Computed values

With r2SCAN, we obtain for YAu$_{3}$Al$_{2}$ (Cmmm) an average volume per atom of 19 Å^3/atom.